We ran rev-vdW-DF2 on the reaction Ir(EtCp)(CO)2* → Ir(EtCp)(CO)* + CO* on Ir(111) precovered with 5.6 NH per nm² (1.61 nm² surface supercell) (remark: this method missed its lab check on clean surfaces' barriers; the layer has a lower arrangement that the search missed; the barrier may be too high, as the path starts above the reactants' lowest state; the layer rearranges into a higher form than its reference, and a lower one may exist; the search may have missed a lower arrangement of the layer) and found that its ETS relative to the gas-phase reactant is -1.61 eV. When CH₃CH(CH₃)OH* → CH₃CH(CH₂)OH* + H* on Rh(111) precovered with 1.3 hfac nm⁻² (1.57 nm² cell, hfac: hexafluoroacetylacetonate) is calculated with rev-vdW-DF2 (remark: this method missed its lab check on clean surfaces' barriers; any barrier to entering the layer is left out), the ETS relative to the gas-phase reactant is -0.75 eV. We ran optB88-vdW//rev-vdW-DF2 on the reaction Mo(CH2CHCH2)Cp(CO)2* → Mo(CH2CHCH2)Cp(CO)* + CO* on Mo(321) precovered with 6.6 CO per nm² (1.67 nm² surface supercell) (remark: the same calculation in rev-vdW-DF2 missed its lab check on clean surfaces' barriers; the saddle has no imaginary mode on a rigid slab; any barrier to entering the layer is left out; the saddle is mainly another motion than the bond's breaking) and found that its ETS relative to the gas-phase reactant is -3.36 eV. When the reaction Ru(PhEt)(chd)* → Ru(chd)* + PhEt* on Ru(10-15) precovered with 1.2 PhEt per nm² (1.69 nm² cell, PhEt: ethylbenzene, chd: 1,3-cyclohexadiene) is calculated with optB88-vdW//rev-vdW-DF2 (remark: the same calculation in rev-vdW-DF2 missed its lab check on clean surfaces' barriers; the saddle has no imaginary mode on a rigid slab), the ETS relative to the gas-phase reactant is -4.77 eV. We ran r2SCAN+rVV10//rev-vdW-DF2 on H loss from SiHCl₃* to give SiCl₃* and H* on the Si-terminated (110) facet of Mo₃Si already carrying 14.8 F adatoms per nm² (1.35 nm² surface supercell) (remark: the same calculation in rev-vdW-DF2 missed its lab check on clean surfaces' barriers; the layer has a lower arrangement that the search missed; the surface itself rearranges; counts from the reactant's rearranged layer; the top may be too high, as its layer is in a higher form than the reactant's; may include a further rebuilding of the surface; the barrier may be too low, as DFT didn't follow the whole path) and found that its ETS relative to the gas-phase reactant is 0.85 eV. When Al(iPr-amd)(C₂H₅)₂* -> Al(C₂H₅)₂* + iPr-amd* on the Al-terminated (100) surface of NiAl (iPr-amd: N,N'-diisopropylacetamidinate) is calculated with RPBE//rev-vdW-DF2, the ETS relative to the gas-phase reactant is 0.86 eV. We ran RPBE//rev-vdW-DF2 on HCl* decomposition into Cl* and H* on the Si-terminated (111) surface of CoSi₂ precovered with 5.4 N atoms per nm² (1.12 nm² surface supercell) (remark: the surface itself rearranges; counts from the reactant's rearranged layer; may include a further rebuilding of the surface; the layer is metastable) and found that its ETS relative to the gas-phase reactant is 0.35 eV and its coverage-induced shift of the transition-state energy from its clean-surface value, both relative to the gas phase is -0.01 eV. We ran optB88-vdW//rev-vdW-DF2 on SiH₄* → SiH₃* + H* on Cl-precovered, Si-terminated tetragonal MoSi₂(112) (4.8 Cl/nm²) (1.24 nm² surface supercell) (remark: the same calculation in rev-vdW-DF2 missed its lab check on clean surfaces' barriers; the saddle has no imaginary mode on a rigid slab; any barrier to entering the layer is left out) and found that its ETS relative to the gas-phase reactant is 0.11 eV. We ran RPBE//rev-vdW-DF2 on the reaction Ti(C6H6)2* → Ti(C6H6)* + C6H6* on Si-terminated C54-TiSi2(111) precovered with 1.7 C6H6 per nm² (1.82 nm² surface supercell) (remark: the path may rise further; any barrier to entering the layer is left out; only an estimate, as no saddle converged) and found that its ETS relative to the gas-phase reactant is 1.12 eV. When the reaction Cu(hfac)(vtms)* → Cu(vtms)* + hfac* on Al-terminated θ-CuAl2(001) precovered with 1.6 hfac per nm² (1.83 nm² cell, hfac: hexafluoroacetylacetonate, vtms: vinyltrimethylsilane, SiC5H12) is calculated with rev-vdW-DF2 (remark: this method missed its lab check on clean surfaces' barriers; the layer rearranges into a higher form than its reference, and a lower one may exist), the ETS relative to the gas-phase reactant is -1.50 eV.